Computed values

cubic BP, Sn substituting for B, charge state +1, free-carrier scattering neglected by PBEsol (partly with r2SCAN force constants) + T-matrix and Boltzmann transport (remark: the same calculation in r2SCAN missed its lab check on dopants that give free carriers; from a small supercell, whose images affect the defect strongly) => lattice contribution to the thermal conductivity at room temperature with 1 × 10¹⁷ defects per cm³ 488 W m-1 K-1, κ_L at room temperature with 1 × 10¹⁸ defects/cm³ 448 W m-1 K-1, κ_lat(300 K) at a defect concentration of 1×10¹⁹ cm⁻³ 328 W m-1 K-1, phonon thermal conductivity at room temperature and a defect density of 1 × 10²⁰ cm⁻³ 141 W m-1 K-1, lattice thermal conductivity (LTC) with 1 × 10^21 defects/cm^3 at room temperature 40.0 W m-1 K-1
beta-N4Si3, interstitial Zn, charge +2, defect conc. 1E20 cm-3, w/o free-carrier scattering by PBEsol (partly with r2SCAN force constants) + T-matrix and Boltzmann transport (remark: the same calculation in r2SCAN missed its lab check on dopants that give free carriers; the defect's scattering is probably a little low; this method makes the pure crystal's conductivity far too high; rough, as an atom is too loosely held to be harmonic) => lattice thermal conductivity perpendicular to the c axis at room temperature 74.8 W m-1 K-1, phonon thermal conductivity parallel to the c-axis at room temperature 167 W m-1 K-1
4H-CSi, Fe substituting for Si, 4H, Si(h) site, charge state -1, 5 unpaired electrons, free-carrier scattering neglected, directionally averaged by HSE06 (partly with r2SCAN force constants) + T-matrix and Boltzmann transport (remark: the same calculation in r2SCAN missed its lab check on dopants that give free carriers; the defect's scattering is probably a little low; leaves out scattering by the defect's spin or reorientation) => lattice contribution to the thermal conductivity at room temperature with 1 × 10¹⁷ defects per cm³ 470 W m-1 K-1, κ_L at room temperature with 1 × 10¹⁸ defects/cm³ 460 W m-1 K-1, κ_lat(300 K) at a defect concentration of 1×10¹⁹ cm⁻³ 396 W m-1 K-1, phonon thermal conductivity at room temperature and a defect density of 1 × 10²⁰ cm⁻³ 242 W m-1 K-1, lattice thermal conductivity (LTC) with 1 × 10^21 defects/cm^3 at room temperature 112 W m-1 K-1
AlN, Fe substituting for Al, neutral defect with 5 unpaired electrons, concentration 1 × 10²⁰ cm⁻³ by r2SCAN + T-matrix and Boltzmann transport (remark: this method missed its lab check; leaves out scattering by the defect's spin or reorientation) => lattice thermal conductivity perpendicular to the c axis at room temperature 200 W m-1 K-1, phonon thermal conductivity parallel to the c-axis at room temperature 192 W m-1 K-1
GaP, O substituting for P, charge +1, defect conc. 1E20 cm-3, w/o free-carrier scattering by HSE06 (partly with r2SCAN force constants) + T-matrix and Boltzmann transport (remark: the same calculation in r2SCAN missed its lab check on dopants that give free carriers; the defect's scattering is probably a little low) => lattice thermal conductivity (T = 300 K, boundary mean free path Λ_b = 20 nm) 6.58 W m-1 K-1, lattice thermal conductivity (T = 300 K, boundary mean free path Λ_b = 100 nm) 13.5 W m-1 K-1, lattice thermal conductivity (T = 300 K, boundary mean free path Λ_b = 1000 nm) 22.4 W m-1 K-1
GaInO4Zn (No. 160), Se substituting for O, 1×10^20 uncharged defects per cm³ at O positions with 1 Ga and 3 Zn in the first shell, ordered lattice, mean over all directions by HSE06 (partly with r2SCAN force constants) + T-matrix and Boltzmann transport (remark: the same calculation in r2SCAN missed its lab check; the real, disordered material conducts heat much less well) => κ_L (300 K, defect mass perturbation only) 23.5 W m-1 K-1, κ_L (300 K, defect IFC perturbation only) 21.4 W m-1 K-1
rutile SnO2 (P42/mnm), Hf on Sn's site, neutral, 1e20 defects/cm³, averaged over directions by PBEsol (partly with r2SCAN force constants) + T-matrix and Boltzmann transport (remark: the same calculation in r2SCAN missed its lab check) => κ_L (300 K, defect mass perturbation only) 35.1 W m-1 K-1, κ_L (300 K, defect IFC perturbation only) 35.8 W m-1 K-1
alpha-Al2O3 (No. 167), orientationally averaged by HSE06 (partly with r2SCAN force constants) + Boltzmann transport (3- and 4-phonon scattering) (remark: not checked against measurements) => phonon thermal conductivity of the isotopically pure crystal at room temperature 37.4 W m-1 K-1